Hf₃Ge(201) surface (P4₂/n) by r2SCAN+rVV10 → surface formation energy 2.35 J/m2